DFT results

Within r2SCAN, an orthorhombic Cs-K-Pd compound CsKPd(100) slab (No. 62) is found to have an ionization potential of 2.1 eV.

The (105) surface of Ba3Cu2Se2F4 (I4/mmm) was studied in r2SCAN, where its ionization potential equals 3.0 eV.

The (102) surface of HgBeTe2 (I-42d) was studied in r²SCAN+rVV10, where its ionization potential equals 5.4 eV.

Within r2SCAN, the (01-12) facet of trigonal AlTaO<sub>4</sub> (aluminum orthotantalate) (No. 152) is found to have an ionization potential of 7.0 eV.

Within r2SCAN, the (100) facet of tetragonal CaAl<sub>2</sub>S<sub>4</sub> (calcium thioaluminate) (No. 97) is found to have an ionization potential of 6.8 eV.

a tetragonal K<sub>2</sub>BaSiTe<sub>4</sub>(110) slab (No. 121) was studied in r²SCAN+rVV10, where its ionization potential equals 3.5 eV.

Measurements on AgCl (Fm-3m) find an ionisation energy of 7.55 eV (UPS). Within r2SCAN, a B1 silver monochloride(100) slab is found to have an ionization potential of 5.7 eV.

Within r2SCAN, the (010) facet of orthorhombic SmDyAl<sub>2</sub>O<sub>6</sub> (samarium dysprosium aluminum oxide) (No. 31) (remark: 4f levels left out) is found to have an ionization potential of 6.4 eV.